Calculated properties

Calculations on R-3m GeSb2Te4(0001) on Fd-3m La2Zr2O7(110) with r2SCAN+rVV10 yield a work of separation of 0.263 J/m², a shortest distance across of 3.22 Å and an interface dipole of 0.0110 eV.

Calculations on a film of amorphous Ga0.7Al0.3O1.5 on 4H-SiC with r2SCAN with hybrid band edges (remark: a learned potential made the glass) yield a hole barrier of 2.75 eV.

Calculations on a cubic ZnS (110)/antifluorite Na2O (110) stack, fit 2 with r2SCAN+rVV10 with HSE06 band edges yield a valence offset (film less substrate) of 0.397 eV and a conduction offset (film less substrate) of 0.209 eV.

With r2SCAN+rVV10, we obtain for Pnma CoB(110) on Pnma SrZrO3(010) (remark: this method failed a lab check: work of separation) a work of separation of 2.28 J/m².